Calculated properties

silicon-III, -3% uniaxial strain parallel to [110] / spline MEAM (force field) / energy difference ΔE with respect to the unstrained lattice: 11.19 meV/atom / uniaxial stress (+ tensile, − compressive): -5.300 GPa
Ti₃InO in Cmcm / MACE-MPA-0 (machine-learned potential) (remark: without LO-TO splitting) / ω_max(Γ): 448 cm⁻¹
Tl₃ErV₂O₈ in P3̄m1 / mBEEF (remark: doubtful) / harmonic average of the effective mass of holes over crystal directions: 1.185 m_0
V₃W₅ in Im3̄m, -1.2% uniaxial strain parallel to [111] / r²SCAN (remark: doubtful) / energy difference ΔE with respect to the unstrained lattice: 1.947 meV/atom
NaLiGeTeO₆ in R3 / DD-PBE0 / theoretical band-gap energy: 6.61 eV
HfSnSeTe₃ in Pm / HSE / density of electronic states g(E) within roughly 0.2 eV on either side of the Fermi level: 0.176 states/eV per atom
Ti₂Nb₂Ge₃ in R3̄m / GGA-PBEsol / theoretical band-gap energy: 0.00 eV
α-Ti3Au in Pm-3m / BLYP / density of electronic states g(E) within roughly 0.2 eV on either side of the Fermi level: 1.788 states/eV per atom / mean magnitude of the group velocity on the Fermi surface: 1.696 10⁵ m/s
Hf2Ta2Se7Te in Pm / r2SCAN+D3(BJ) / enthalpy of formation: -1.12 eV atom⁻¹
WNi2 in I4/mmm / DFT-LDA / enthalpy of formation: -0.06 eV atom⁻¹
Fe3B in Pnma, -1% biaxial strain in the (010) plane / PET-OMat-S (machine-learned potential) / V/N: 9.6 Å^3/atom
Rh₃ReAs₄ in Pm, biaxially strained by +1% in the (001) plane / GGA-PBEsol / V/N: 15.5 Å^3/atom
Hf2Te in Cmcm / GGA-PBEsol / V/N: 21.1 Å^3/atom
Sr4Zr4O11 in Amm2 / vdW-DF-cx (remark: doubtful: the gap is so narrow that the bands may be crossed or inverted) / theoretical band-gap energy: 0.12 eV
cesium hexachlorotantalate in R3̄ / PET-MAD-S 1.6 (machine-learned potential) / V/N: 32.4 Å^3/atom
CrOs₃ in Pmmn / HISS / bulk modulus K: 437 GPa